Computed values

| Compound | Space group | Theory | Real relative permittivity (n² − k²) at 633 nm | ε″(633 nm) |
|---|---|---|---|---|
| La3Pt4In4 | No. 71 | DFT (r2SCAN) | 1.2 | 14 |
| CaRh2Al9 | No. 141 | DFT (r2SCAN) | -2.2 | 28 |
| YPdPt | Cmcm | DFT (r2SCAN) | -0.72 | 16 |
| Sc4Cu3Al | No. 123 | DFT (r2SCAN) | -0.17 | 11 |
| BaCa2Zn2Ge2 | No. 166 | DFT (r2SCAN) | 13 | 15 |
| BaMgAgGe2 | No. 119 | DFT (r2SCAN) | 2.7 | 14 |
| ScHfCuZn | No. 99 | DFT (r2SCAN) | 0.04 | 17 |
| YRh2Si | No. 63 | DFT (r2SCAN) | -1.8 | 25 |
| LaMg11Ni | No. 12 | DFT (r2SCAN) | -19 | 20 |
| Y3Ni2Ru | No. 123 | DFT (r2SCAN) | -4.1 | 13 |
| BaLaAg10 | Pmmm | DFT (r2SCAN) | -10 | 10 |
| ZnInSnS4 | Imma | DFT (r2SCAN) | 6.7 | 1.1 |
| ZrPtZn11 | No. 12 | DFT (r2SCAN) | -4.3 | 20 |
| Sc5RhPt4 | No. 123 | DFT (r2SCAN) | -7.6 | 7.5 |
| Er4Rh7Sb6 | Im-3m | DFT (r2SCAN) | 1.5 | 22 |
| Hf4GaSnC2 | P-6m2 | DFT (r2SCAN) | -0.70 | 18 |
| Sc3Pd2CuAl3 | No. 189 | DFT (r2SCAN) | -3.0 | 25 |
| HfNiSi3 | No. 65 | DFT (r2SCAN) | 4.3 | 21 |
| Rh2IrInB | No. 123 | DFT (r2SCAN) | 3.0 | 36 |
| YPd2Zn4 | No. 136 | DFT (r2SCAN) | -8.6 | 16 |
| CaPtInSn | No. 12 | DFT (r2SCAN) | 0.48 | 18 |
| SrZnGa2Al | No. 119 | DFT (r2SCAN) | 11 | 23 |
| ScTa4C4 | No. 87 | DFT (r2SCAN) | 1.8 | 18 |
| ScMg2Zn3 | No. 164 | DFT (r2SCAN) | -8.3 | 18 |
| RhIr2Zn8 | Immm | DFT (r2SCAN) | -3.4 | 19 |
| HfMnZn4 | No. 216 | DFT (r2SCAN) | -4.9 | 19 |
| Mg4Cu2Ga5 | No. 10 | DFT (r2SCAN) | -24 | 24 |
| Pd2ZrGa | No. 225 | DFT (r2SCAN) | 3.1 | 9.5 |
| YAlSn | No. 63 | DFT (r2SCAN) | 3.1 | 24 |
| Nb2CoZn3 | No. 194 | DFT (r2SCAN) | 0.98 | 23 |
| TaV2Fe3 | No. 123 | DFT (r2SCAN) | 0.05 | 19 |
| LaAu4Ge2 | Cmmm | DFT (r2SCAN) | -2.9 | 16 |